Calculated properties

[DFT-r2SCAN] Ag3Zn6Ga2BO12 in I222, +1.5% biaxial strain in the (010) plane: longest Zn–neighbour distance in the first coordination sphere = 2.018 Å, out-of-plane strain ε_⊥ for the (010) orientation = -2.602 %